Simulation summary

[HSE06 on r2SCAN geometries] low-density amorphous InGaZnO4 (4.75 g/cm³), O atom (bonded to 1 In and 2 Ga at 1.82 to 2.23 Å), sample 8, generated by quenching, no defect introduced (remark: such values missed their lab check; a learned potential made the glass): C_Q(¹⁷O) = 5.31 MHz